## orthorhombic NiGaAlO4 [Imma, No. 74], temperature: 300
Boltzmann equation in r2SCAN+U+rVV10 results
remark: without scattering by spins
average lattice thermal conductivity at 300 K (dispersion-corrected r2SCAN+U): 41.6 W m-1 K-1
r2SCAN+U BTE phonon thermal conductivity κph in the direction of poorest heat conduction at 300 K: 40.25 W m-1 K-1
lattice thermal conductivity anisotropy κ_max/κ_min at 300 K (r2SCAN+U, BTE): 1.06

## gamma-nickel(II) orthosilicate, temperature: 300
Boltzmann equation in r2SCAN+U+rVV10 results
remark: without scattering by spins
average lattice thermal conductivity at 300 K (dispersion-corrected r2SCAN+U): 30.9 W m-1 K-1
r2SCAN+U BTE phonon thermal conductivity κph in the direction of poorest heat conduction at 300 K: 30.89 W m-1 K-1
lattice thermal conductivity anisotropy κ_max/κ_min at 300 K (r2SCAN+U, BTE): 1.00

## inverse spinel nickel aluminum oxide [Imma, No. 74], temperature: 300
Boltzmann equation in r2SCAN+U+rVV10 results
remark: without scattering by spins
average lattice thermal conductivity at 300 K (dispersion-corrected r2SCAN+U): 40.4 W m-1 K-1
r2SCAN+U BTE phonon thermal conductivity κph in the direction of poorest heat conduction at 300 K: 39.45 W m-1 K-1
lattice thermal conductivity anisotropy κ_max/κ_min at 300 K (r2SCAN+U, BTE): 1.04